Q: What does PBE0-D3(BJ) give for the gas-phase reaction GaH2(SH) → GaH2 + SH (remark: not checked against measurements)?
A: The bond dissociation enthalpy at 298 K is 365.3 kJ/mol and the reaction entropy at 298 K and 1 bar is 143 J/(mol K).

Q: What does PBE0-D3(BJ) give for the gas-phase reaction In(triaz)3 → In(triaz)2 + triaz (triaz: 1,3-diisopropyltriazenido) (remark: not checked against measurements)?
A: The bond dissociation enthalpy at 298 K is 317.2 kJ/mol and the reaction entropy at 298 K and 1 bar is 257 J/(mol K).

Task: estimate the CCSD(T)//PBE0-D3(BJ) result for the gas-phase reaction TaCl5(SMe2) → TaCl5 + Me2S (remark: not checked against measurements).
Answer: bond dissociation enthalpy at 298 K 91.0 kJ/mol

Q: What does r²SCAN-D4//PBE0-D3(BJ) give for the gas-phase reaction WBr6 → WBr5 + Br (remark: spin-orbit coupling is treated only roughly)?
A: The bond dissociation enthalpy at 298 K is 161.9 kJ/mol.

Task: estimate the ωB97M(2)//PBE0-D3(BJ) result for the gas-phase reaction ZrF3Cl → ZrF3 + Cl (remark: not checked against measurements).
Answer: bond dissociation enthalpy at 298 K 492.2 kJ/mol

Q: What does CCSD(T)//PBE0-D3(BJ) give for the gas-phase reaction CoEt(CO)4 → CoEt(CO)3 + CO (remark: a large T1 diagnostic)?
A: The bond dissociation enthalpy at 298 K is 89.3 kJ/mol.

Task: estimate the ωB97M-V//PBE0-D3(BJ) result for the gas-phase reaction BF3(OMe2) → BF3 + Me2O (remark: this method missed its lab check).
Answer: bond dissociation enthalpy at 298 K 60.6 kJ/mol, Gibbs energy of reaction at 298 K and 1 bar 14 kJ/mol, Gibbs energy of reaction at 500 K and 1 bar -17 kJ/mol and Gibbs energy of reaction at 700 K and 1 bar -48 kJ/mol

Task: estimate the CCSD(T)//PBE0-D3(BJ) result for the gas-phase reaction Ru(EtCp)(dmpd) → Ru(dmpd) + EtCp (dmpd: 2,4-dimethylpentadienyl) (remark: not checked against measurements).
Answer: bond dissociation enthalpy at 298 K 556.6 kJ/mol

Task: estimate the PBE0-D3(BJ) result for the gas-phase reaction ScCp2Br → ScCp2 + Br (remark: not checked against measurements).
Answer: bond dissociation enthalpy at 298 K 418.9 kJ/mol and reaction entropy at 298 K and 1 bar 144 J/(mol K)

Q: What does ωB97M(2)//PBE0-D3(BJ) give for the gas-phase reaction GaCl3(OH2) → GaCl3 + H2O (remark: this method missed its lab check)?
A: The bond dissociation enthalpy at 298 K is 78.6 kJ/mol.

Q: What does PBE0-D3(BJ) give for the gas-phase reaction SeMeCl → SeCl + Me?
A: The bond dissociation enthalpy at 298 K is 255.8 kJ/mol and the reaction entropy at 298 K and 1 bar is 137 J/(mol K).

Task: estimate the ωB97M(2)//PBE0-D3(BJ) result for the gas-phase reaction SiH3(CH2Ph) → SiH3 + CH2Ph.
Answer: bond dissociation enthalpy at 298 K 321.6 kJ/mol

Q: What does r²SCAN-D4//PBE0-D3(BJ) give for the gas-phase reaction Pt(CO)3(NMe3) → Pt(CO)2(NMe3) + CO (remark: not checked against measurements)?
A: The bond dissociation enthalpy at 298 K is 87.1 kJ/mol.

Q: What does r²SCAN-D4//PBE0-D3(BJ) give for the gas-phase reaction BBr3(AsH3) → BBr3 + AsH3 (remark: this method missed its lab check)?
A: The bond dissociation enthalpy at 298 K is 9.8 kJ/mol.

Task: estimate the PBE0-D3(BJ) result for the gas-phase reaction GeMe2(NH2)2 → GeMe2(NH2) + NH2 (remark: not checked against measurements).
Answer: bond dissociation enthalpy at 298 K 352.1 kJ/mol and reaction entropy at 298 K and 1 bar 168 J/(mol K)

Task: estimate the r²SCAN-D4//PBE0-D3(BJ) result for the gas-phase reaction Si(CH2Ph)F3 → SiF3 + CH2Ph.
Answer: bond dissociation enthalpy at 298 K 331.1 kJ/mol